DFT results

According to PBE, tetragonal AgBiOTe (space group P4/nmm) has a calculated min. direct gap of 0.544 eV.
At the r2SCAN+D4 level, monoclinic In₃AlN₄ (space group Pm) ((100) in-plane biaxial strain of +1.5%) shows a calculated min. direct gap of 0.743 eV.
According to HSE06, Ga4Al2As5Sb (space group Pm) has a calculated min. direct gap of 1.078 eV.
At the HSE06@PBE level, trigonal CdAs₂O₆ (space group P3̄1m) shows a calculated min. direct gap of 4.285 eV.
At the HSE06@PBE level, orthorhombic SnSiO₄ (space group Pnc2) shows a calculated min. direct gap of 4.473 eV.
At the PBEsol level, SnSiC2 (space group P3m1) shows a calculated min. direct gap of 1.886 eV.
According to PBE+SOC, an isolated sheet of MoSSe (in-plane strain: +0.5%, biaxial) has a calculated min. direct gap of 1.425 eV.
At the PBEsol level, trigonal PbTi₂SiO₈ (space group P3m1) (pressurized to 1 GPa) shows a calculated min. direct gap of 1.737 eV.
According to HSE06@PBE, rhombohedral InAlO₃ (space group R3c) (+2% [11̄00] uniaxial strain) has a calculated min. direct gap of 3.987 eV.
According to PBE0@PBE, monoclinic In₂AlGaO₆ (space group Cm) has a calculated min. direct gap of 4.625 eV.
According to HSE06@PBE, orthorhombic CdBiS₂Cl (space group Pnma) has a calculated min. direct gap of 2.893 eV.
According to HSE06@PBE, an isolated sheet of ZnSiCl₆ has a calculated min. direct gap of 5.362 eV.